gaseous WOS, name: oxosulfidotungsten / ωB97X-D3(BJ) (remark: a ground state's spin is unsure) / harmonic vibrational frequency of mode 1 of 3 (ascending order) 256 cm⁻¹ / harmonic vibrational frequency of mode 2 of 3 (ascending order) 584 cm⁻¹ / harmonic vibrational frequency of mode 3 of 3 (ascending order) 1065 cm⁻¹
H-covered In$_{0.5}$Ga$_{0.5}$P(001)-2×2, reaction Zn(CH3)2(g) + H* → ZnCH3* + CH4(g) (exchange with a surface group; the molecule's C atom bonds to the surface group's H atom, and the rest of the molecule stays on the surface) at a surface P atom, one H on each dimer, 1.28 nm² cell / ωB97M-V//r2SCAN+rVV10 (remark: not checked against measurements; one random arrangement of the alloy) / reactant adsorption energy (negative if bound) -0.60 eV / ΔE$_{rxn}$ from the separated reactants to the separated products -1.12 eV / energy change from separated reactants to products still adsorbed on the surface -1.21 eV / ΔE$_{des}$ of the gaseous product 0.08 eV
the reaction Ni(EtCp)* → Ni(cyclo[C(CHCH3)CHCHCHCH])* + H* on Ni(111) / rev-vdW-DF2 (remark: this method missed its lab check) / transition-state energy relative to the adsorbed reactant 0.76 eV
HF + As(OH)$_2$(OAs(OH)$_2$) → AsF(OH)$_2$ + As(OH)$_3$ (in water), undissociated molecules at 1 mol/L in pure water, no explicit solvent / r2SCAN-D4/SMD//B3LYP-D4 (remark: checked against only a few measurements; the continuum hydrates HF too weakly) / free energy of reaction ΔG$_r$ (T = 25 °C) -43.7 kJ mol⁻¹
amorphous InGaZnO4 of low density (5.53 g/cm³), O atom (bonded to 2 In and 2 Zn at 1.90 to 2.33 Å), defect-free, quenched sample 6 / LAK on r2SCAN geometries (remark: such values missed their lab check; a learned potential made the glass) / ¹⁷O NMR quadrupolar coupling parameter C_Q 2.07 MHz
wurtzite-type AlN with magnesium substituted on 16.7% and tantalum on 8.33% of the cation sites, (0001) film at +3% biaxial strain, one quasi-random Al36Mg8Ta4N48 cell / r2SCAN+rVV10 / CN_eff(N) 3.8 / mean bond length around N 1.941 Å
cleavage of adsorbed BN(C(CH$_3$)(NCH$_3$))(CH$_3$) into surface-bound N,N'-dimethylacetamidinate and B* on the (111) face of rhodium, Me-amd: N,N'-dimethylacetamidinate / rev-vdW-DF2 (remark: this method missed its lab check) / transition-state energy relative to the adsorbed reactant 1.44 eV
Ru1 Sb1 (Pnma), r2SCAN structure, axes b < a < c / r2SCAN with spin–orbit coupling + Boltzmann transport with a constant relaxation time (remark: the same calculation in r2SCAN missed its lab check on Hall coefficients for a constant mean free path; a component's sign depends on the scattering that is assumed) / ordinary Hall effect (OHE) coefficient in a weak a-axis magnetic field at 295 K (negative for electrons) 2.18 ×10⁻¹⁰ m³/C / low-field ordinary Hall constant at 295 K for a field applied along the b direction (positive if hole-like) -2.88 ×10⁻¹⁰ m³/C / low-field ordinary R$_H$ (295 K, H ∥ c) 1.07 ×10⁻¹⁰ m³/C / direction-averaged ordinary low-field Hall coefficient R$_H$ at 295 K (negative for electrons) 0.123 ×10⁻¹⁰ m³/C